Formula; Space group; Method; Result
Na3Pd3In2; P-62m, No. 189; r2SCAN meta-GGA; product of resistivity and electron mean free path along the least favourable axis 21.4 ×10⁻¹⁶ Ω m²
LaMgNiFeO6; Pc; r2SCAN+U; "C44 74.4 GPa; C55 81.9 GPa; C66 76.6 GPa; C15 2.2 GPa; C25 -2.6 GPa; C35 6.4 GPa"
Pr3Ni4Ge4; Immm, No. 71; r2SCAN meta-GGA; DOS at the Fermi level 0.72 per eV per atom
BaPd2As2; P4/mmm, No. 123; r2SCAN meta-GGA; "average Bader charge of Ba 1.37 e; average Bader charge of Pd -0.24 e; average Bader charge of As -0.45 e"